At the HSE06 on r2SCAN geometries level, an O atom (neighbours In at 2.13 Å (which has 5 O), In at 2.17 Å (3 O), In at 2.24 Å (5 O), In at 2.62 Å (6 O); 2.59 Å from the defect) at an O vacancy holding one H (charge 0; as H on metal; the missing O was bonded to 2 In and 1 Zn; nearest metals Zn at 1.9 Å, In at 2.2 Å, In at 2.2 Å, In at 3.2 Å and Zn at 3.2 Å) in a-InGaZnO$_{4}$ at a low density of 5.53 g/cm³ (remark: not checked against measurements; a learned potential made the glass; it may ionize in a larger cell; this form is never the stable one in HSE06) shows a ¹⁷O isotropic hfcc of -53.1 MHz, a principal value of A(¹⁷O) with the smallest magnitude of -42.2 MHz, an intermediate-magnitude principal value of the ¹⁷O hyperfine tensor of -42.4 MHz and a largest-magnitude principal value of the ¹⁷O hyperfine tensor of -74.6 MHz.